Computed values

When a surface Zn atom (bonded to 3 O, and to N of the adsorbate; 1.5 Å below the adsorbate-free surface's top heavy atom; one of 2 alike) beside intact adsorbed SiMe2(NMe2)2 on pristine surface of amorphous InGaZnO4 (areal coverage of 0.86 per square nanometer) is calculated with PBEsol ΔSCF on r2SCAN+rVV10 geometries (remark: its lab check passed, but had no case like this; one small patch, and a learned potential made the glass; its calibration, in a metal, may not carry over), the Zn 2p3/2 BE (vs. E_vac of the adsorbate-free surface, one-point calibration to experiment) is 1027.31 eV.

When a surface Zn atom (bonded to 3 O, and to C of the adsorbate; 1.0 Å below the adsorbate-free surface's top heavy atom) beside reacted InMe3 (split into C2H6In (on O) and CH3 (on Zn)) on (0001)-oriented wurtzite-phase ZnO, surface-hydroxylated to 5.6 bridging OH groups/nm² (areal coverage of 0.92 per square nanometer) is calculated with r2SCAN ΔSCF on r2SCAN+rVV10 geometries (remark: its lab check passed, but had no case like this; the slab has an unscreened polarization field; the slab's own field lowers the top's lines by roughly 0.2 eV against the substrate's; its calibration, in a metal, may not carry over; other products may be lower), the Zn 2p3/2 BE (vs. E_vac of the adsorbate-free surface, one-point calibration to experiment) is 1024.00 eV.